SrCuNiF6 (No. 5), neutral F monovacancy (V_F) (site 3 of 3), vs. pure elements, 27 atoms/cell / r2SCAN meta-GGA / defect formation enthalpy ΔHf 4.36 eV
ordered Mg0.8Cd0.2Te (No. 8), neutral Mg monovacancy (V_Mg) (site 3 of 4), vs. pure elements, 30 atoms/cell / DFT (PBEsol) / defect formation enthalpy ΔHf 4.01 eV
Ba3ScBi2O9 (No. 164), neutral Bi monovacancy (V_Bi), vs. pure elements, 30 atoms/cell / DFT (PBEsol) / defect formation enthalpy ΔHf 8.19 eV
Ag2Zn7 (No. 162), neutral H in an interstitial position (H_i), 27-atom supercell, Zn-rich conditions / DFT-LDA (remark: doubtful: it includes the strain energy of another functional's geometry) / defect formation enthalpy ΔHf 0.44 eV
BaCu2InS4 (No. 121), neutral Ba monovacancy (V_Ba), vs. pure elements, 32 atoms/cell / DFT (PBEsol) / defect formation enthalpy ΔHf 6.17 eV
GeSi5C5Sn (No. 3), neutral Si monovacancy (V_Si) (site 2 of 3), vs. pure elements, 24 atoms/cell / SCAN+rVV10 (remark: doubtful: it includes the strain energy of another functional's geometry) / defect formation enthalpy ΔHf 2.46 eV
HfTiSnS6 (No. 8), neutral F in an interstitial position (F_i), vs. pure elements, 27 atoms/cell / HSE06+D3(BJ) (remark: doubtful: it includes the strain energy of another functional's geometry) / defect formation enthalpy ΔHf -1.70 eV
VW3 (Fm-3m), neutral W vacancy (next to 8 W), 32-atom cell, W-rich / r2SCAN meta-GGA / defect formation enthalpy ΔHf 4.57 eV
MnCoGe (No. 157), neutral Co monovacancy (V_Co), vs. pure elements, 27 atoms/cell / HSE06 hybrid DFT (remark: doubtful: it includes the strain energy of another functional's geometry) / defect formation enthalpy ΔHf 0.98 eV
ZrCr6Ge6 (No. 191), neutral Ge monovacancy (V_Ge) (site 1 of 3), vs. pure elements, 39 atoms/cell / HSE06 hybrid DFT (remark: doubtful: it includes the strain energy of another functional's geometry) / defect formation enthalpy ΔHf 2.80 eV
UPdGa (No. 157), neutral Pd monovacancy (V_Pd) (next to 6 Ga and 3 U), vs. pure elements, 27 atoms/cell / DFT (PBEsol) / defect formation enthalpy ΔHf 2.22 eV
ordered Cd0.375Hg0.125Zn0.5S (No. 6), neutral Cd monovacancy (V_Cd) (site 1 of 3), vs. pure elements, 32 atoms/cell / PBEsol+D3 / defect formation enthalpy ΔHf 3.63 eV